Q: What does DFT (PBEsol) give for HfZrIr2Co2In2 (space group #115) ((001) in-plane biaxial strain of -1.6%)?
A: The lattice constant a is 4.411 Å, the lattice constant c is 6.495 Å, the density is 13.16 g/cm³, the mean distance to the nearest neighbour is 2.733 Å, the shortest distance from In to its first shell of neighbours is 2.728 Å and the longest distance from In to its first shell of neighbours is 2.750 Å.

Task: estimate the HSE06 hybrid DFT result for SrCa2MoN4 (space group #31) (external pressure of 2 GPa).
Answer: lattice constant a 7.808 Å, lattice constant b 6.434 Å, lattice constant c 5.413 Å, density 3.905 g/cm³, mean distance to the nearest neighbour 2.022 Å and shortest distance from Sr to its first shell of neighbours 2.405 Å